Simulation summary

formula & space group & system & method & polycrystalline longitudinal sound velocity [km s⁻¹] & aggregate shear-wave velocity VS [km s⁻¹] & Debye temperature derived from elastic moduli [K] \\
\hline
TiNb4Mo & F-43m & on the lattice of TiV4Mo & PET-OMat-S (machine-learned potential) & 7.123 & 2.688 & 372.0 \\
Se1 Y1 & F-43m & - & BLYP & 3.784 & 1.504 & 156.3 \\
MgZrCoIn & F-43m & - & SevenNet-0 (machine-learned potential) & 4.472 & 1.530 & 198.6 \\
Al1 Cd7 & Fm-3m & - & hybrid DFT (HSE06) & 3.214 & 1.649 & 197.1 \\
Fe4 Ta1 Zn1 & F-43m & - & MACE-MPA-0 (machine-learned potential) & 5.398 & 2.849 & 404.5 \\
L12 AgCu3 & Pm-3m & - & EAM (force field) & 3.827 & 1.481 & 209.7 \\
Fe7 Mn1 & Im-3m & - & PET-OMat-S (machine-learned potential) & 5.549 & 3.179 & 468.4 \\
Co1 Pt1 Y2 & P4/mmm & - & DFT (r2SCAN) & 4.298 & 2.379 & 288.8 \\